Simulation summary

[r2SCAN] Pt₂Pd₃Cu in P4/mmm, #123: mean atomic volume = 14 A^3/atom